| Compound | Space group | System | Method | Remark | Result |
|---|---|---|---|---|---|
| Ca5Ag2Al | Fmmm | Si substituting for Al, 1 in 4 | r2SCAN | - | unit-cell parameter a 11.26 Å; unit cell dimension b 11.28 Å; c-axis lattice parameter 14.87 Å; average of the 10 shortest interatomic distances from the doping site 3.366 Å; change in average atomic volume -1.148 % |
| Ti6CoSe2 | P31m | neutral cobalt-on-titanium antisite (CoTi) (12-fold site), 27-atom host supercell, chemical potentials taken from the elemental phases | PET-OMat-S (machine-learned potential) | - | ΔE_f 0.85 eV |
| AgCu2 | I4/mmm | neutral vacancy on the silver sublattice (VAg), 27-atom supercell | r2SCAN | - | average outward breathing displacement of the defect's nearest neighbours -0.045 Å; largest displacement of a host atom 0.112 Å |
| InAl3P2As2 | Amm2 | neutral vacancy on the arsenic sublattice (VAs) (next to 2 Al and 2 In), 32-atom supercell | LDA | doubtful | total spin magnetic moment of the cell 0.428 μB; largest on-site spin moment 0.101 μB |
| CuSn2GaO4 | C2/m | (100) face, 11.3 Å thick layer | PBEsol | - | E_vac − E_VBM 4.59 eV |
| NiPdCuSn | F-43m | - | WC | - | D(E) averaged from about 0.4 eV below to about 0.4 eV above E_F 0.526 states/eV per atom |
| MgCdHg2Te4 | R3m | (11-20) face, 11.5 Å thick layer | HSE06 | - | calculated direct gap E_g,dir 1.587 eV |
| Pd6Au2Ag | C2/m | - | PBEsol | - | D(E) averaged from about 0.4 eV below to about 0.4 eV above E_F 1.253 states/eV per atom |
| NaGeSb | P6_3mc | tin-for-antimony substitution (SnSb), substitution level 1/8 | PBEsol+D3(BJ) | doubtful | total spin magnetic moment of the cell 0.000 μB; largest on-site spin moment 0.000 μB |
| Hf3Zr2S8Te2 | Cm | - | HSE06+D3 | - | mean spacing of neighbouring layers 6.369 Å |
| LiCdI3 | C2/m | sheet, 1 layer | HSE06+D3 | - | cleavage energy 0.14 J/m2 |
| Pd2CuAl3 | P-3m1 | - | OFR2 | - | calculated VBM–CBM gap 0.00 eV |
| Heusler TaCo2Al | - | - | MACE-MPA-0 (machine-learned potential) | - | mean atomic volume 12.9 Å³ per atom |
| Nb2In | I4/mmm | vanadium-for-niobium substitution, substitution level 1/18 | r2SCAN+rVV10 | - | D(E) averaged from about 0.4 eV below to about 0.4 eV above E_F 0.809 states/eV per atom |
| MgZn5S5Te | P3m1 | arsenic-for-sulfur substitution (AsS) (site 5 of 5), substitution level 1/15 | r2SCAN | - | calculated largest spacing between adjacent energy levels near the Fermi level 1.482 eV; calculated HOMO-LUMO energy gap ΔE_HL 0.000 eV |
| D019 MoIr3 | - | (10-10) face, 14.2 Å thick layer | LDA | doubtful: it includes the strain energy of another functional's geometry | surface energy γ 3.81 J/m2 |
| Y2Rh5P2 | P4/mmm | neutral vacancy on the yttrium sublattice (VY) (16-fold site), 36-atom host supercell, chemical potentials taken from the elemental phases | r2SCAN | - | ΔE_f 4.93 eV |
| RbVSe2 | Fddd | neutral vacancy on the rubidium sublattice (v(Rb)), 32-atom host supercell, chemical potentials taken from the elemental phases | PET-OMat-S (machine-learned potential) | - | ΔE_f 1.69 eV |
| LiAg3Lu4Te8 | P-3m1 | - | PET-MAD-S 1.6 (machine-learned potential) | - | bulk modulus B_0 48 GPa |
| LaSc3O6 | R3 | - | PBEsol | - | polycrystalline shear modulus in the Voigt-Reuss-Hill approximation 71.22 GPa; VRH-averaged elastic modulus E 185.9 GPa; highest zone-center phonon frequency of the computed cell 658.9 cm⁻¹; excess enthalpy over a mechanical mixture of R-3c La2O3 and R-3c Sc2O3 -2.466 meV atom⁻¹; VRH Poisson's ratio 0.305; longitudinal acoustic velocity (polycrystalline average) 7.189 km/s |
| Co3Cu4 | R3m | (11-20) surface, 6.2 Å film | PBEsol | - | surface energy γ 2.32 J/m2 |
| SnGe4C | I-4m2 | (100) surface, 5.7 Å film, hydrogen-capped | PBEsol+D3(BJ) | - | D(E) averaged from about 0.2 eV below to about 0.2 eV above E_F 0.055 states/eV per atom |
| Ba4Ag2Ga | R-3m | cadmium-for-silver substitution (CdAg), substitution level 1/8 | r2SCAN+SOC | - | D(E) averaged from about 0.4 eV below to about 0.4 eV above E_F 0.748 states/eV per atom |
| ScIrGa | P-62m | - | PET-OMat-S (machine-learned potential) | - | bulk modulus B_0 130 GPa |